First-principles data

Si, Au-Na pair (Au_Si–Na_i), charge +1, spin 1/2, about Cs symmetry, nucleus: Si with 3 Si at 2.33 to 2.36 Å and 1 Au at 2.42 Å, with the most spin, mean of 2 alike | PBEsol on HSE06 geometries (remark: the ground state is unsure; the isotropic part lacks core polarization) | A_iso(²⁹Si): -40.4 MHz | anisotropic ²⁹Si hyperfine constant b (A∥ = a + 2b): -16.6 MHz
4H-SiC, Cl-F pair (Cl_C–F_i), 4H polytype, charge -1, spin 1/2, on the hexagonal site of C, about C1 symmetry, nucleus: Si with 3 C at 1.83 to 1.84 Å, 1 Cl at 2.53 Å and 2 Si at 2.64 Å, with the most spin | HSE06 (remark: the isotropic part lacks core polarization) | A_iso(²⁹Si): -90.5 MHz | anisotropic ²⁹Si hyperfine constant b (A∥ = a + 2b): -46.9 MHz